DFT results

rhombohedral CdGeN₂ (R3m) by HSE06+D3(BJ) → density of states within about 0.2 eV of the Fermi energy 0.074 states/eV per atom
cubic Au₃Ir (Pm-3m), constrained to the IrPd₃ lattice by MS2 (remark: doubtful) → density of states within about 0.2 eV of the Fermi energy 0.735 states/eV per atom
monoclinic Ta₄CO (C2/m) by GAM → density of states within about 0.2 eV of the Fermi energy 0.459 states/eV per atom
hexagonal PtSrP (P-6m2) by PBEsol → density of states within about 0.2 eV of the Fermi energy 0.457 states/eV per atom, average electron speed at the Fermi level 6.030 10⁵ m/s, direction-averaged Drude plasma frequency 5.027 eV, Drude ħω_p (ab-plane component) 6.046 eV, bare c-axis plasma frequency ωp,c 1.645 eV, ρ0λ averaged over transport directions 14.99 10⁻¹⁶ Ω m²
Cs2NaZnF6 (Fm-3m), at 4 GPa by optPBE-vdW (remark: doubtful: the average over energy may be far from the value at the Fermi level itself, and can even change the other way) → density of states within about 0.2 eV of the Fermi energy 1.189 states/eV per atom
hexagonal Hf₄AsGaN₂ (P-6m2), constrained to the Hf₄AuGaN₂ lattice by PBEsol → density of states within about 0.2 eV of the Fermi energy 0.377 states/eV per atom
orthorhombic GaRu₃NbTi (Amm2), +3% uniaxial strain parallel to [001] by rev-vdW-DF2 → density of states within about 0.2 eV of the Fermi energy 0.210 states/eV per atom
rhombohedral AlZnPdBa (R3m) by HSEsol+SOC → density of states within about 0.2 eV of the Fermi energy 0.553 states/eV per atom, average electron speed at the Fermi level 5.852 10⁵ m/s
Y2TiNbGe2 (P-4m2) by WC → density of states within about 0.2 eV of the Fermi energy 0.989 states/eV per atom, max. atomic spin moment ms 0.000 Bohr magnetons
orthorhombic CuPt₄Ta₃ (Pmmm), constrained to the Ta₃Ru₄Cu lattice by r²SCAN → density of states within about 0.2 eV of the Fermi energy 0.656 states/eV per atom
cubic Nb₃HfP₄ (Pm-3m) by r²SCAN (remark: doubtful) → density of states within about 0.2 eV of the Fermi energy 0.747 states/eV per atom
cubic AlCuPtIr (F-43m) by N12 → density of states within about 0.2 eV of the Fermi energy 0.342 states/eV per atom, average electron speed at the Fermi level 6.434 10⁵ m/s, Voigt–Reuss–Hill shear modulus 76.64 GPa, Hill-averaged Young's modulus 206.2 GPa, elastic tensor component C11 278.7 GPa, elastic tensor component C12 194.6 GPa
trigonal Zr₂S₃Se (P3m1), constrained to the Mo₂S₃Se lattice by rev-vdW-DF2 → density of states within about 0.2 eV of the Fermi energy 0.538 states/eV per atom
tetragonal CuZnBa₂ (P4/mmm), constrained to the Ba₂AuCu lattice by PBEsol → density of states within about 0.2 eV of the Fermi energy 1.078 states/eV per atom, direction-averaged Drude plasma frequency 4.872 eV, Drude ħω_p (ab-plane component) 4.842 eV, bare c-axis plasma frequency ωp,c 4.930 eV, ρ0λ averaged over transport directions 10.36 10⁻¹⁶ Ω m², ρλ figure of merit for basal-plane transport 10.20 10⁻¹⁶ Ω m²
RuPdZnGa (Pmmm) by PBEsol → density of states within about 0.2 eV of the Fermi energy 0.387 states/eV per atom, average electron speed at the Fermi level 5.035 10⁵ m/s, Voigt–Reuss–Hill shear modulus 84.88 GPa, Hill-averaged Young's modulus 222.7 GPa, direction-averaged Drude plasma frequency 5.060 eV, ρ0λ averaged over transport directions 12.45 10⁻¹⁶ Ω m²
orthorhombic RuHf₂N (Immm) by LDA → density of states within about 0.2 eV of the Fermi energy 0.810 states/eV per atom, average electron speed at the Fermi level 2.881 10⁵ m/s
cubic AlZnHgSc (F-43m), constrained to the ScAgZnAl lattice by PBEsol+SOC → density of states within about 0.2 eV of the Fermi energy 0.278 states/eV per atom, average electron speed at the Fermi level 4.632 10⁵ m/s
Ca2Pt3Si (R-3m) by SG4 → density of states within about 0.2 eV of the Fermi energy 0.466 states/eV per atom
HfPt2Te6 (R-3) by rev-vdW-DF2 → density of states within about 0.2 eV of the Fermi energy 0.294 states/eV per atom, Voigt–Reuss–Hill shear modulus 14.55 GPa, Hill-averaged Young's modulus 37.52 GPa, elastic tensor component C11 85.31 GPa, elastic tensor component C12 30.65 GPa, elastic tensor component C13 21.44 GPa
MgLa2N2 (I4/mmm) by WC → density of states within about 0.2 eV of the Fermi energy 0.373 states/eV per atom
rhombohedral Al₃GaN₃As (R3m) by BLYP → density of states within about 0.2 eV of the Fermi energy 0.164 states/eV per atom
orthorhombic Ni₂CuSr₂ (Immm) by BEEF-vdW → density of states within about 0.2 eV of the Fermi energy 0.479 states/eV per atom
tetragonal Ga₄Ti₂Lu (I4/mmm) by rMS-RPBEl → density of states within about 0.2 eV of the Fermi energy 0.763 states/eV per atom
tetragonal Sn₂YAl (I4/mmm), constrained to the MgYSn₂ lattice by rev-vdW-DF2 → density of states within about 0.2 eV of the Fermi energy 0.456 states/eV per atom, average electron speed at the Fermi level 7.508 10⁵ m/s
TaW2Mo5 (I4/mmm) by r2SCAN+SOC → density of states within about 0.2 eV of the Fermi energy 0.437 states/eV per atom
monoclinic AlGaZn₂ (C2/m) by LDA → density of states within about 0.2 eV of the Fermi energy 0.297 states/eV per atom, average electron speed at the Fermi level 13.55 10⁵ m/s
TaNbAu (P4/nmm) by AM05 → density of states within about 0.2 eV of the Fermi energy 0.685 states/eV per atom
tetragonal WCs₂OCl₅ (I4mm) by v2-sregTM → density of states within about 0.2 eV of the Fermi energy 0.494 states/eV per atom
hexagonal In₃LiSc₃Si₂ (P-62m), constrained to the Sc₃CuIn₃Si₂ lattice by r²SCAN → density of states within about 0.2 eV of the Fermi energy 0.422 states/eV per atom
tetragonal Ag₂SrGeSi (I4mm) by HSE06 → density of states within about 0.2 eV of the Fermi energy 0.264 states/eV per atom
tetragonal Ir₂Nb₂Sr (I4/mmm) by HSE06 → density of states within about 0.2 eV of the Fermi energy 0.443 states/eV per atom, Voigt–Reuss–Hill shear modulus 59.22 GPa, Hill-averaged Young's modulus 156.4 GPa, elastic tensor component C11 252.4 GPa, elastic tensor component C12 123.2 GPa, elastic tensor component C13 99.91 GPa
hexagonal SnInZr₄N₂ (P-6m2) by r2SCAN+D3(BJ)-ATM → density of states within about 0.2 eV of the Fermi energy 0.430 states/eV per atom